DFT results

We ran derived from r2SCAN and from the RPA on formation and cohesion (on r2SCAN's orbitals) on rhombohedral Zr3TiN4 [R-3m] and found that its unsigned error in the DFT E_form relative to RPA is 0.102 eV atom⁻¹.